DFT-PBE run on trigonal Pb3Ge13 (P3m1, trigonal), +2.25% shear strain between [1-100] and [0001] finished: mean distance to the nearest neighbour = 2.550 Å, shortest distance from Ge to its first shell of neighbours = 2.475 Å, longest distance from Ge to its first shell of neighbours = 2.807 Å
r2SCAN+D3(BJ) run on WMo3S8 (Imm2), -3% uniaxial strain along [001], other dimensions held finished: mean distance to the nearest neighbour = 2.377 Å, shortest distance from Mo to its first shell of neighbours = 2.376 Å, longest distance from Mo to its first shell of neighbours = 2.398 Å